Calculated properties

1. ZrSn₃O₈ (I-42m): HSE06 (remark: doubtful: it includes the strain energy of another functional's geometry) energy of mixing from ZrO2 and SnO2 in the P42/nmc structure -7.724 meV/atom